| compound | symmetry | case | functional | remark | formation energy [eV per atom] | experiment |
|---|---|---|---|---|---|---|
| monoclinic Cd2MgZnS3Te | Pm | - | DFT (PBE) | - | -0.77 | - |
| Sr4SeS3 | Pm-3m | - | PET-OMat-S+D3(BJ) (machine-learned potential) | - | -2.26 | - |
| rhombohedral arsenous iodide | R-3 | - | PBE+D3(BJ) | - | -0.52 | formation enthalpy = -58.2 kJ/mol (D0_5, trigonal, 298 K) |
| Hg8SeSTe6 | Amm2 | - | PBE+D3(BJ) | - | -0.17 | - |
| orthorhombic BaCaLi2Zn2 | Amm2 | - | DFT (PBE) | - | -0.10 | - |
| monoclinic Cd3In2SnO8 | Cm | - | DFT (PBE) | doubtful: it includes the strain energy of another functional's geometry | -1.28 | - |
| BaBi2O4 | - | sheet | SevenNet-l3i5 (machine-learned potential) | - | -1.70 | - |
| monoclinic SiGe | C2/c | - | DFT (PBEsol) | - | 0.01 | - |
| trigonal Si2SbAs3O14 | P3 | - | r2SCAN meta-GGA | doubtful | -1.71 | - |
| monoclinic AlInB2N4 | Cm | - | DFT-LDA | - | -0.86 | - |
| hexagonal titanium monoarsenide | P63/mmc | - | PW91 | doubtful: it includes the strain energy of another functional's geometry | -0.93 | - |
| monoclinic HfSi2N4 | Pm | - | PW91 | doubtful: it includes the strain energy of another functional's geometry | -1.04 | - |
| monoclinic Ga2AlInAsSb3 | Cm | - | DFT (PBE) | doubtful: it includes the strain energy of another functional's geometry | -0.16 | - |
| monoclinic SnMoSe4 | P21/m | - | MACE-MPA-0 (machine-learned potential) | doubtful: it includes the strain energy of another functional's geometry | -0.34 | - |
| B1 potassium iodide | - | - | MACE-MPA-0 (machine-learned potential) | - | -1.62 | formation enthalpy = -327.9 kJ/mol (298 K) |
| ScIn2Al3N6 | P3m1 | - | DFT (PBE) | - | -0.81 | - |
| Sc4InAl2GaN8 | P2/m | - | DFT (PBE) | doubtful: it includes the strain energy of another functional's geometry | -1.30 | - |
| monoclinic In6As2Sb3P | Cm | - | revPBE | doubtful: it includes the strain energy of another functional's geometry | 0.01 | - |
| orthorhombic tellurium(VI) oxide | Pnma | - | DFT (PBEsol) | doubtful: it includes the strain energy of another functional's geometry | -0.93 | TeO3 (R-3c): formation enthalpy = -348 kJ/mol (298 K) |
| trigonal SrMg2FeH8 | P-3m1 | - | AM05 | doubtful: it includes the strain energy of another functional's geometry | -0.38 | - |
| SnSe2 | Fd-3m | - | PET-OMat-S (machine-learned potential) | - | -0.35 | SnSe2 (P-3m1): formation enthalpy = -124.7 kJ/mol (298 K) |
| orthorhombic PtNiSi2 | Pmc21 | - | DFT (PBE) | - | -0.59 | - |
| rock-salt ScN | Fm-3m | - | DFT-LDA | doubtful: it includes the strain energy of another functional's geometry | -2.33 | formation enthalpy = -67.5 kcal/mol |
| Co2Ni4P3 | Amm2 | - | PET-OMat-S (machine-learned potential) | - | -0.51 | - |